senarmontite (antimony trioxide) was studied in r2SCAN+rVV10, where its formation energy equals -1.44 eV/atom. Measurements on Sb2O3 (Fd-3m) find a formation enthalpy of -344.3 kcal/mol for Sb4O6 (senarmontite, 298 K). Zn4GeS6 (Cc) was studied in HSE06, where its formation energy equals -0.72 eV/atom. TlCa23Zr3TaO32 (Fmm2) was studied in r2SCAN0, where its formation energy equals -3.24 eV/atom. Within r2SCAN+rVV10, Ac2MgHfTe6 (P21/c) is found to have a formation energy of -1.44 eV/atom. LiHf4Zn2Al17 (Cmmm) was studied in r2SCAN, where its formation energy equals -0.28 eV/atom. Li7Hf14N18 (P-3) was studied in r2SCAN, where its formation energy equals -1.59 eV/atom. Nb4C5 (Pm) (no spin) was studied in r2SCAN, where its formation energy equals -0.29 eV/atom. Li4Mg5Ta2O12 (F222) was studied in r2SCAN, where its formation energy equals -2.81 eV/atom. AuGaTe2 (I-42d) was studied in r2SCAN+rVV10, where its formation energy equals -0.23 eV/atom. Within r2SCAN, Al7O9N (C2/m) is found to have a formation energy of -2.98 eV/atom. Within r2SCAN, TiIr (Cmmm) is found to have a formation energy of -0.96 eV/atom. Within r2SCAN, SrCaO2 (P4/mmm) is found to have a formation energy of -3.05 eV/atom. Li2SiSe2S (Cmc21) was studied in r2SCAN, where its formation energy equals -1.06 eV/atom. Within OFR2, Mo9Zn7Al20 (C2/m) is found to have a formation energy of -0.29 eV/atom. Within r2SCAN+rVV10, Bi2SeS2 (R-3m) is found to have a formation energy of -0.41 eV/atom. Within HSEsol, Na2Mg3Zn3Be4Sc2Se14 (Pm) is found to have a formation energy of -1.23 eV/atom.